compound; space group; case; method; result; measured
wurtzite magnesium oxide; -; -; r2SCAN; theoretical smallest direct gap 4.226 eV; MgO (Fm-3m): band gap 7.7 eV (approximate)
Cd5MgS3Se3; #6; neutral vacancy on the S sublattice (site 3 of 3), 24-atom host supercell; PBEsol; "mean outward shift of the defect site's first shell of neighbours -0.230 Å; largest shift of a host atom 0.684 Å"; -